Calculated properties

rev-vdW-DF2 predicts that an ordered monolayer of the amine C12H27N (R-NH2 → RNH2*, R = dodecyl) on clean cobalt (0001) surface (3.81 molecules per square nanometre, with 1 in the computational cell) (remark: this kind of calculation missed its lab check) has a monolayer thickness d between the uppermost atoms of the uncoated substrate and of the molecules, neglecting H of 11.5 Å.
rev-vdW-DF2 predicts that an ordered monolayer of the sulfonic acid C12H26O3S (R-SO3H → RSO3* + ½ H2, R = dodecyl) on clean ruthenium (0001) surface (4.54 molecules per square nanometre, with 2 in the computational cell) (remark: this kind of calculation missed its lab check) has a monolayer thickness d between the uppermost atoms of the uncoated substrate and of the molecules, neglecting H of 14.9 Å.
rev-vdW-DF2 gives an ordered monolayer of the phosphonic acid C6H2F5O3P (R-PO(OH)2 → RPO3H* + ½ H2, R = pentafluorophenyl) on clean copper (111) surface (3.04 molecules per square nanometre, with 1 in the computational cell) (remark: this kind of calculation missed its lab check) a monolayer thickness d between the uppermost atoms of the uncoated substrate and of the molecules, neglecting H of 7.3 Å.
rev-vdW-DF2 predicts that an ordered monolayer of the aminosilane C16H34F3NSi (O-H* + R-SiMe2(NMe2) → O-SiMe2R* + HNMe2, R = 12,12,12-trifluorododecyl) on (0001)-oriented alpha-quartz SiO2 substrate with 9.7 geminal surface hydroxyls per nm² (2.44 molecules per square nanometre, with 2 in the computational cell) (remark: this kind of calculation missed its lab check) has a monolayer thickness d between the uppermost atoms of the uncoated substrate and of the molecules, neglecting H of 11.3 Å.